DFT results

crystal  symmetry  case  theory  remark  result
MoSiC2  P6_3mc, hexagonal  -  DFT-PBEsol  -  calculated band gap 0.00 eV
TaSTe  -  2D form, bilayer, 0° twist, S atop S  PW91  -  calculated band gap 0.00 eV
CoBr2  -  sheet  LDA+U  -  ionization energy 6.65 eV
NbMoNi6  Pmm2, orthorhombic  1/1 superlattice  SCAN  -  volume 11.7 Å³/atom
WS2  -  2D form, bilayer, 180° twist, S on top of S  DFT-PBE  -  electron affinity 3.64 eV
Hf2SiGeO8  Cmmm, orthorhombic  1/1 superlattice  DFT-PBEsol  -  hole mass (harmonic mean over directions) 1.670 m_e
Ga2AsP  P-4m2, tetragonal  -  PBE+D3  -  hole mass (harmonic mean over directions) 0.129 m_e
Fe2Co2PdPtNi2  R3m, rhombohedral  1/1 superlattice  DFT (r2SCAN)  doubtful: it includes the strain energy of another functional's geometry  energy of formation 0.03 eV/atom
YSc2N3  P-3m1, trigonal  -  PET-OMAD-S (machine-learned potential)  -  volume 12.2 Å³/atom
Co2Ni2SiGe3  P1, triclinic  2/2 superlattice  DFT-PBE  -  density of states within about 0.4 eV of the Fermi level 0.393 states/eV per atom
2H delafossite CuAlO2  -  -  DFT-PBEsol  -  energy of formation -2.12 eV/atom
SrPdPt  Imma  1 + 1 superlattice  DFT (r2SCAN)  -  mean distance from Pd to its 6 nearest neighbours 2.779 Å
AlGaPAs  R3m, rhombohedral  1/1 superlattice  MACE-MPA-0 (machine-learned potential)  -  volume 22.1 Å³/atom
TiSe2  -  2D form, two monolayers stacked with a 180° twist, selenium above deeper-lying selenium  PBE+D3(BJ)  -  work function 5.30 eV
PdPtBiSn  P3m1, trigonal  1/1 superlattice  PET-OMAD-S (machine-learned potential)  -  bulk modulus 113 GPa
NiAuMg2  P4/mmm, tetragonal  -  DFT-PBE  -  density 7.838 g/cm³; mean distance to the nearest neighbour 2.765 Å; lattice constant a 4.323 Å; lattice constant c 3.450 Å; mean distance from Mg to its 12 nearest neighbours 2.862 Å